Calculated properties

At the r²SCAN with spin–orbit coupling level, CuTe3ThTl (Cmcm) shows a r2SCAN+SOC band gap of 1.29 eV.